compound & symmetry & theory & near-Fermi-level density of states (DOS, window half-width ≈ 0.4 eV) [states/eV per atom] \\
\hline
tantalum vanadium silicide (Ta₂V₃Si) & P6₃/mmc, no. 194 & DFT (PBE) & 1.031 \\